{"compound": "InGaZnO4", "space_group": "P2/m, #10", "system": "N dopant on an O site adjacent to a Zn vacancy, Ga and Zn ordered in rows, charge -2, spin 1/2, on the O site with 2 Ga and 2 Zn at a mean 2.03 Å, about Cs symmetry, nucleus: O with 2 Ga at 1.81 to 1.97 Å and 1 Zn at 1.91 Å, 2.84 Å from the atom with the most spin, mean of 2 alike", "method": "hybrid DFT (HSE06)", "¹⁷O Fermi contact term [MHz]": -10.0, "A_dip(¹⁷O) (A∥ = A_iso + 2A_dip) [MHz]": -3.45, "¹⁷O quadrupole coupling constant [MHz]": 4.32, "EFG asymmetry parameter η": 0.70, "atomic spin population (Voronoi partitioning) [electrons]": 0.019, "site-projected net spin of s character (PAW sphere) [electrons]": 0.001}
{"compound": "CO on Rh(211)", "system": "lateral cell area: 1.07 nm²", "method": "optB88-vdW//rev-vdW-DF2", "remark": "a forced packing, past saturation", "average binding energy per adsorbate at 16.9 per nm², with negative meaning bound [eV]": -1.21}
{"compound": "GaN", "system": "As dopant on a N site, charge +1, spin 1/2, about C1 symmetry, nucleus: Ga with 3 N at 1.92 to 1.93 Å and 1 As at 2.28 Å, 2.28 Å from the atom with the most spin", "method": "DD-PBE0 on HSE06 geometries", "remark": "the isotropic part lacks core polarization", "A_iso(⁶⁹Ga) [MHz]": -49.9, "b(⁶⁹Ga) (axial hf term, A∥ = a + 2b) [MHz]": 1.55}
{"compound": "Au2Al", "space_group": "Pnma", "system": "r2SCAN structure, axes b < a < c", "method": "PBEsol + Boltzmann transport with a constant mean free path", "remark": "the same calculation in r2SCAN missed its lab check", "initial slope dρ_H/dB of the ordinary Hall resistivity for B ∥ a at 295 K (negative if electron-like) [×10⁻¹⁰ m³/C]": 2.63, "ordinary Hall coefficient for B ∥ b and ωcτ ≪ 1 at 295 K (RH < 0 for electrons) [×10⁻¹⁰ m³/C]": 0.913, "weak-field ordinary Hall constant at 295 K for a c-axis field (positive if hole-like) [×10⁻¹⁰ m³/C]": 4.81, "directionally averaged low-field Hall coefficient R0 at T = 295 K [×10⁻¹⁰ m³/C]": 2.78}
{"compound": "unsupported (001) nanosheet comprising 6 cationic layers of antipolar Pbca-HfO2", "system": "H2O adsorbed on both surfaces at 5 per 52 Å² each, indexed to lattice parameters 10.0, 5.2 and 5.0 Å", "method": "PBEsol on r2SCAN+rVV10 geometries", "remark": "the same calculation in r2SCAN+rVV10 missed its lab check", "surface formation energy (mean of both faces, relative to the crystal and free H2O at 0 K) [J m-2]": -0.3, "E_ads per H2O on the clean slab (negative if exothermic) [eV]": -1.361}
{"compound": "amorphous phase of In-Ga-Zn-O with 2:1:2 cation stoichiometry", "system": "In atom (bonded to 4 O; 3.46 Å from the defect) at an O vacancy holding one H (charge +1; as H on metal; the missing O was bonded to 1 In, 1 Ga and 1 Zn; nearest metals Ga at 1.8 Å, Zn at 1.9 Å, In at 2.2 Å, In at 3.5 Å and Ga at 3.5 Å)", "method": "DFT (r2SCAN)", "remark": "not checked against measurements; a learned potential made the glass; without the cell's charged background, about 0.2 eV higher per unit of positive charge; with the core hole its sign may differ", "initial-state indium 1s core-electron binding energy minus its mean value in the film without defects [eV]": 0.00, "In 1s binding energy shift without final-state effects, relative to the same atom in the absence of the defect [eV]": 0.07}
{"compound": "SiC (polytype 3C, space group F-43m, dopant Te, C-site dopant occupancy 3.7%, concentration 1.8×10²¹ cm⁻³)", "system": "non-SOC calculation, ordered array of neutral impurities, host at its undoped r2SCAN lattice constants", "method": "TASK on r2SCAN geometries", "remark": "not checked against measurements; its carriers just fill a band of the ordered array, and might be free in a random alloy", "change in VBM energy due to doping, with the host atom cores as reference [eV]": 0.202, "Bloch spectral weight of the VB edge [%]": 70, "Te character of the VBM [%]": 22, "ΔE_CBM (doped minus undoped, host cores aligned) [eV]": -0.447, "retained spectral weight at the conduction band minimum (CBM) [%]": 91, "Te character at the bottom of the conduction band [%]": 4.8}
{"compound": "beta-Si3N4", "space_group": "P63/m", "system": "Hf on Si's site next to Si on N's site, charge +4, Cs symmetry, local vibrational mode: the 4th highest of 4 found about its light atoms, mostly of atoms other than the defect's Si, in a phonon gap", "method": "DFT (r2SCAN)", "remark": "its lab check passed, but had no case like this; further local modes may be missing; may lie within the host's longitudinal optical band", "ω_harm [cm^-1]": 764}
{"compound": "the gas-phase oxidative addition PtCl2(CO) + SiH2Cl2 → Pt(SiH2Cl)Cl3(CO)", "method": "transition-state theory with Eckart tunneling on PW6B95-D3(BJ)//ωB97X-D3(BJ)", "remark": "the same calculation in ωB97M-V missed its lab check on rates; part of the path wasn't followed, so the barrier may be higher; overstated, as the saddle lies below the reactants; may be far slower at low pressure", "log10 rate constant (cm3 molecule-1 s-1, 100 °C, high-P limit)": -12.5, "log10 rate constant (cm3 molecule-1 s-1, 200 °C, high-P limit)": -13.2, "log10 rate constant (cm3 molecule-1 s-1, 300 °C, high-P limit)": -13.5, "log10 rate constant (cm3 molecule-1 s-1, 400 °C, high-P limit)": -13.8}
{"compound": "Al-doped anatase TiO2 with 2 Al substituting for Ti and 1 oxygen vacancy per 12 formula units", "system": "most stable configuration found, cell and ions fully relaxed, C2/m symmetry, ideal anatase axes (a ≤ b)", "method": "DFT (LDA)", "remark": "the same calculation in r2SCAN+rVV10 missed its lab check", "ω_soft (E ∥ a) [cm^-1]": 172, "ω_soft (E ∥ b) [cm^-1]": 128, "soft-mode frequency along the c axis [cm^-1]": 383, "a-axis soft-mode contribution normalized to the a-axis ionic dielectric constant": 0.13, "fractional soft-mode contribution to ε_ion along b": 0.19, "fraction of the c-axis ionic permittivity due to the soft mode": 0.47}
{"compound": "nitrogen incorporated in place of oxygen in an amorphous oxide of In, Ga and Zn in the atomic ratio 2:1:1", "system": "O site, original bond lengths 1.79 Å (Ga), 1.93 Å (Zn), 2.08 Å (In)", "method": "DD-PBE0", "remark": "a learned potential made the glass; not checked against measurements, and a related check on crystals missed; a single hole may be bound too weakly; one site in one model", "U_eff [eV]": 0.58}
{"compound": "otherwise hydrogen-terminated AlN(0001) 2×2 surface with nitrogen adatoms", "system": "reaction Cl* + H* → HCl(g) (recombinative desorption) at an adatom and the nearest rest atom (N-H and Al-Cl), lateral cell area of 1.00 nm²", "method": "r2SCAN+rVV10", "ZPE contribution to the reaction energy, taken to the separated products [eV]": -0.15}
{"compound": "gas-phase reaction AsH2Br → AsH + HBr", "method": "ωB97M-V", "remark": "spin-contaminated", "absolute wavenumber of the transition state's imaginary normal mode [cm^-1]": 587, "length of the As-H bond being cleaved at the first-order saddle point [angstrom]": 1.901, "length of the As-Br bond being cleaved at the first-order saddle point [angstrom]": 2.995, "length of the incipient Br-H bond at the first-order saddle point [angstrom]": 1.545}
{"compound": "amorphous SiO2 surface with an OH density of 4.1 nm⁻²", "system": "reaction O-[C3H9Si]* + Ru(EtCp)2 → O-Ru(EtCp)* + [C3H9Si]EtCp (Ru(EtCp)2 = bis(ethylcyclopentadienyl)ruthenium) at a full inhibitor layer of hexamethyldisilazane (bound by SiMe3(NHSiMe3) + H* → SiC3H9* + SiC3H11N; 2.8 per nm²), less one molecule per cell,, slab cell with a surface area of 1.45 nm²", "method": "optB88-vdW//r2SCAN+rVV10", "remark": "not checked against measurements; one patch of a glass that a learned potential made; the separated products may be too high; the slab has a lower form", "reaction energy from the separated reactants to the separated products [eV]": 3.32}
{"compound": "Ge-Si bond breaking by HF2⁻(aq) in SiGe modeled as a Ge(SiH3)2(OH)-SiH3 cluster", "system": "with 3 extra water molecules treated explicitly, 1 mol L⁻¹ etchant, direct pathway involving no adduct", "method": "PBE0-D3(BJ)/SMD//B3LYP-D4", "remark": "this method missed its lab check; a structure keeps a stray imaginary mode; ωB97M-V's barriers for Ge and SiGe are far above those from measured etch rates", "Gibbs free energy of activation ΔG‡ at 25 °C for the greatest climb from the reactants or any previously reached minimum [kJ/mol]": 153.1, "log10 of the pseudo-first-order Eyring rate constant per bond in s⁻¹ at 25 °C and 1 mol/L etchant": -14.0}
{"compound": "elementary step CCHCHC(CC)CC* + * → CCHCHCCC* + C2* on Ru(10-11)", "method": "rev-vdW-DF2", "remark": "this method missed its lab check; the barrier may be far too high, as the path may not begin at the reactant's lowest pose", "reaction barrier measured from the adsorbed reactant [eV]": 1.11}
{"compound": "amorphous Al2O3 with 7.2 F/nm²", "system": "reaction Al* + 3 F* + 2 Al(CH3)3(g) → Al vacancy + 3 AlF(CH3)2(g) at a top Al atom (originally bonded to 2 O and 2 F), A = 1.11 nm² per surface cell", "method": "ωB97M-V//r2SCAN+rVV10", "remark": "r2SCAN+rVV10 missed its lab check on which materials etch; one patch of a glass that a learned potential made; the surface is metastable, as it has a lower form", "total reaction energy per atom removed [eV]": 2.60}
{"compound": "(100)-oriented β-ZrF4 surface", "system": "reaction Zr(CH3)3* + F* + CH4(g) → Zr(CH3)4* + HF(g) at a top Zr atom (originally bonded to 6 F), A = 1.54 nm² per surface cell", "method": "ωB97M-V//r2SCAN+rVV10", "remark": "not checked against measurements", "reaction energy of the ligand's uptake [eV]": 3.13}
{"compound": "the reaction MoO2I* → MoOI* + O* on Si-terminated tetragonal MoSi2(112)", "method": "RPBE//rev-vdW-DF2", "remark": "this method puts whole depositions too far uphill; the surface itself rearranges", "reaction energy relative to isolated adsorbed species, without coadsorbate interactions [eV]": 0.01}
{"compound": "reaction Rh(Me-amd)(CO)2* → Rh(CO)2* + Me-amd* on Si-terminated MnP-type RhSi(011) (axes b < a < c)", "system": "Me-amd: N,N'-dimethylacetamidinate", "method": "harmonic transition-state theory on r2SCAN+rVV10//rev-vdW-DF2", "remark": "the same calculation in rev-vdW-DF2 missed its lab check on barriers; a lower minimum than the products' lies just after the saddle; no saddle, as the path falls straight to the products", "300 °C reverse rate constant per site at unit coverages, log10(k/s⁻¹)": 5.9}
{"compound": "removal of one neutral chlorine atom from gaseous TaO2Cl⁻ to leave TaO2⁻", "method": "ωB97M-V//ωB97X-D3(BJ)", "remark": "not checked against measurements", "D(0 K) [eV]": 5.12}
{"compound": "NF3 on a Ge(100)-(2×1) slab whose dimer atoms each carry one Cl", "system": "coverage 0.78 per nm², reacted: split into NF2 (on Ge) and F (on Ge), 1 F-N bond opened", "method": "r2SCAN+rVV10", "remark": "not checked against measurements; other products may be lower", "E_ads for reactive adsorption from the gas phase (negative if exothermic) [eV]": -1.43}
{"compound": "undoped tetragonal Hf0.25Zr0.75O2 (P42/nmc) with charge-uncompensated vacancies on 6.25% of O sites", "system": "zero external stress, random alloy modelled by one Zr24Hf8O60 SQS", "method": "r2SCAN+rVV10", "volume per cation [Å^3]": 33.15}
{"compound": "clean (111) surface of copper", "system": "one impact of a neutral 25 eV Ar atom, incidence: normal, aim offset: 0.1 Å from the highest Cu, impact parameters: 0.10 Å (Cu, top) and 1.36 Å (Cu, 2.1 Å below top), slab: 0 K, depth origin: highest host atom (negative = above)", "method": "r2SCAN molecular dynamics", "remark": "one trajectory, not a mean", "projectile kinetic energy at 1.2 fs [eV]": 25.02, "projectile kinetic energy at 7.1 fs [eV]": 24.96, "projectile kinetic energy at 13 fs [eV]": 24.77, "projectile kinetic energy at 19 fs [eV]": 23.52, "projectile kinetic energy at 25.6 fs [eV]": 10.75, "projectile kinetic energy at 27.1 fs [eV]": 5.16}
{"compound": "the gas-phase dissociative electron attachment e⁻ + GaMe(NCO) → GaMe + NCO⁻", "method": "ωB97M-V//ωB97X-D3(BJ)", "remark": "not checked against measurements", "0 K thermochemical limit for the reaction [eV]": -0.68}
{"compound": "surface step TiI4* + SiI3* → TiI3* + SiI4* on the silicon-terminated (111) face of C54 TiSi2", "method": "rev-vdW-DF2", "remark": "close to its periodic image, so may depend on the cell's size", "transition-state Ti–I bond length for the bond being broken [angstrom]": 3.73, "transition-state I–Si distance for the bond being formed [angstrom]": 3.07, "imaginary frequency of the transition state (magnitude, rigid slab) [cm^-1]": 26, "net Bader charge on the adsorbate in the activated complex [e]": -0.58, "ZPE correction to the forward barrier [eV]": 0.00}
{"compound": "gaseous MoOFCl⁺", "system": "doublet, cation of: chlorofluorooxomolybdenum", "method": "ωB97X-D3(BJ)", "Hirshfeld spin population ρ_spin(F)": 0.05, "Hirshfeld spin population ρ_spin(Cl)": 0.05}
{"compound": "gas-phase dissociative ionization e⁻ + GaH2(NMe3) → GaH(NMe3)⁺ + H + 2 e⁻", "method": "CCSD(T)//ωB97X-D3(BJ)", "remark": "not checked against measurements", "0 K thermochemical limit for the reaction [eV]": 8.72}
{"compound": "ionizing collision of an electron with a free PbI4 molecule producing PbI3 + I⁺ + 2e", "method": "PBE0-D3(BJ)//ωB97X-D3(BJ)", "remark": "not checked against measurements", "0 K thermochemical limit for the reaction [eV]": 11.92}
{"compound": "clean molybdenum (110) surface", "system": "reaction Mo(NMe2)4 → Mo(NMe2)3* + NMe2* (Mo(NMe2)4 = tetrakis(dimethylamido)molybdenum), slab cell with a surface area of 1.12 nm²", "method": "rev-vdW-DF2//r2SCAN+rVV10", "remark": "r2SCAN+rVV10 missed its lab check on barriers; a higher saddle may lie on the way; other bonds change too", "apparent activation energy relative to the separated reactants [eV]": -3.85}
{"compound": "fluorine incorporated in place of oxygen in an amorphous oxide of In, Ga and Zn in the atomic ratio 5:1:3", "system": "O position, pre-defect bond distances (Å): 1.99 (Zn), 2.08 (In), 2.12 (Zn), 2.19 (In)", "method": "DFT (r2SCAN)", "remark": "a learned potential made the glass; not checked against measurements; one site in one model; may include the glass's own relaxation; in a larger cell the conduction band may take its electrons", "(1+/1-) defect level below the bottom of the conduction band [eV]": -0.88}
{"compound": "polar orthorhombic (Pca21) ZrO2 with Ce on 6.25% of the cation sites", "system": "(111) film at +2% biaxial strain, one quasi-random Zr30Ce2O64 cell, single domain, axis 1 the long one and 3 along the polarization as counted from fluorite", "method": "DFT-PBEsol", "remark": "not checked against measurements", "second-order elastic constant C44 [GPa]": 72, "second-order elastic constant C55 [GPa]": 59, "second-order elastic constant C66 [GPa]": 95}